DFT results

Q: What does rev-vdW-DF2 give for ordered Mo0.75W0.25SSe (Pm)?
A: The formation energy is -0.84 eV/atom.

Task: estimate the mBEEF result for MoAl5 (P6322).
Answer: formation energy -0.28 eV/atom